First-principles data

| Crystal | Space group | Case | Method | Volume [Å³ per atom] |
|---|---|---|---|---|
| Br2 O4 Pb2 Sn1 Te1 | Amm2, no. 38 | (100) biaxial strain, ε = -1.2% | PET-OMat-S (machine-learned potential) | 21 |
| HfIr | P4/mmm | - | r2SCAN | 17 |
| GePS | C2/m | - | rev-vdW-DF2 | 22 |
| Ru8 Zr1 | I4/mmm, no. 139 | - | r2SCAN | 14 |
| Cd4 Mg1 S4 Te1 | R3m, no. 160 | +1.2% [0001] uniaxial strain | PBEsol | 26 |
| Co2 Ni1 Si3 Ti3 | Cm, no. 8 | (001) biaxial strain, ε = -0.75% | r2SCAN | 14 |
| Ni2 Ru1 Si4 | R-3m, no. 166 | - | PBEsol | 13 |
| Co3 Mn2 Zn1 | P-3m1, no. 164 | - | SevenNet-0 (machine-learned potential) | 12 |
| Ga1 Sb4 Sc3 Se4 Te8 | Pm, no. 6 | - | PET-OMAD-S+D3(BJ) (machine-learned potential) | 26 |
| Al1 F6 Ir1 | R-3, no. 148 | - | BLYP | 13 |
| Co1 Ni2 Ru1 Si4 | P4mm, no. 99 | - | PET-OMat-S (machine-learned potential) | 12 |
| defect chalcopyrite HgGa2Se4 | - | +2% [001] uniaxial strain | r2SCAN | 26 |